{"compound": "O8PbZr3", "space_group": "#121", "method": "DFT-PBEsol", "static dielectric constant": 70}